Formula; Space group; Case; Method; Remark; Result; experiment
Sc₂InAlN₄; Pmm2; -; mBJ; doubtful; hole mass (harmonic mean over directions) 0.644 m_e; -
Ni₆CuInAu₄; Pmm2; -; DFT-PBEsol; -; mean distance from Au to its 6 nearest neighbours 2.531 Å; -
NaLiSi₄N₆; Cm; -; DFT-PBE; doubtful: it includes the strain energy of another functional's geometry; energy of mixing from NaSi2N3 and LiSi2N3 in the Cmc21 structure 11.87 meV/atom; -
HfTiMo₂Si₄(100); C2/m; 12.5 Å film; DFT-r2SCAN; -; work function 3.9 eV; -
In₄As₃Sb; R3m; -; DFT-PBEsol; -; theoretical gap between filled and empty levels 0.000 eV; -
GaAl₃N₄; P3m1; -; DFT (LDA); -; "lattice constant a 3.107 Å; lattice constant c 10.02 Å"; -
tantalum phosphide(112̄0); P6̄m2; 16.4 Å film; SCAN; -; work function 4.2 eV; -
rock-salt potassium fluoride; -; -; HSE06@PBE; -; theoretical band gap 8.1 eV; band gap = 10.9 eV
germanium diselenide; C2/c; -; r²SCAN+D3(BJ); -; volume 29 Å³/atom; -
γ-stannous fluoride; -; Sb_Sn, 1 in 8; DFT (LDA); -; "net spin moment of the cell 1 μB; largest spin moment on one atom 0.820 μB"; -
bct carbon(101); I4/mmm; 10.8 Å film, hydrogen-capped; DFT-PBE; -; ionization energy 2.9 eV; -
MoWS₂Te₂; -; sheet; PBE0@PBE; doubtful; electron affinity 4.1 eV; -
hexagonal lanthana(0001); P3̄m1; 6.0 Å film; HSE06@PBE; -; theoretical band gap 5.4 eV; bulk La2O3 (P-3m1): band gap = 6.0 eV (indirect, approximate)
hafnium trisulfide; P2₁/m; sheet, 1 layer; HSE06@PBE; -; electron affinity 4.4 eV; -
InGa₂P₃; P3m1; v_P× (next to 1 Ga and 3 In), 24-atom cell, from the pure elements; DFT-PBEsol; doubtful; formation energy 2.0 eV; -
chalcopyrite cadmium germanium arsenide(110); I4̄2d; 4.2 Å film; r²SCAN+D3(BJ)-ATM; -; ionization energy 5.6 eV; -
CaGa₂; -; (10-10) film, about 8 Å thick, with Al for the outermost Ga; DFT (LDA); -; work function 4.5 eV; -
Ga₂NAs(112̄0); P3m1; 7.3 Å film; DFT-PBE; -; ionization energy 5.0 eV; -
AgAu4In5; Pm; -; PET-MAD-S 1.6 (machine-learned potential); -; bulk modulus 57 GPa; -
Si₃CGe₂(100); I4̄m2; 7.2 Å film; DFT-PBEsol; -; surface energy 1.0 J/m2; -
Mn₂Ru₃; Immm; -; DFT-PBE; not the ground state; net magnetic moment 0.7 μB/atom; -
Si₂CGe; P6₃mc; v_Si× (3-fold site), 32-atom cell, from the pure elements; DFT-PBEsol; doubtful; formation energy -0.8 eV; -
beta-gallium(III) oxide(001); -; 22.3 Å film; DFT-r2SCAN; -; theoretical band gap 1.9 eV; bulk Ga2O3 (β, C2/m): optical gap = 4.7 eV (single crystal, (001) face, UV transmission)
CrSn₂(0001); P6₄22; 12.4 Å film; DFT-PBEsol; -; net magnetic moment 1.0 μB/atom; -
Heusler FeCo₂Si(110); -; 5.9 Å film; DFT-PBE; -; work function 4.8 eV; -
PbTiCl3I3; P3; sheet, 2 layers; PBE+D3(BJ); -; "mean distance to the nearest neighbour 2.596 Å; height between the outermost atoms 9.204 Å; mean spacing of the layers 6.188 Å"; -
rhombohedral alite (tricalcium silicate); -; Na_Ca (site 3 of 3), 1 in 9; DFT-PBE; -; "lattice constant a 7.247 Å; lattice constant c 24.81 Å; mean distance from the doped site to its 6 nearest neighbours 2.502 Å; change in volume per atom -0.929 %"; -
MoTe2; -; Sb substituting for Te in a sheet, 12.5% Sb; DFT-HSE06; doubtful; "theoretical widest gap near the Fermi level 0.925 eV; net spin moment of the cell 1 μB; largest spin moment on one atom 0.203 μB"; -
HZO; P2₁/m; Zr_Hf×, 24-atom cell; HSE06@PBE; -; "theoretical widest gap near the Fermi level 6.216 eV; theoretical gap between filled and empty levels 6.216 eV"; -
Rb4PdPtC4; C2/m; -; DFT-PBE; -; formation energy -0.1 eV/atom; -
TbYGa₄; P6/mmm; -; DFT-PBEsol; -; largest spin moment on one atom 5.900 μB; -
ZrTiSe₃Te; Pm; -; DFT (LDA); -; density of states within about 0.2 eV of the Fermi level 0.301 states/eV per atom; -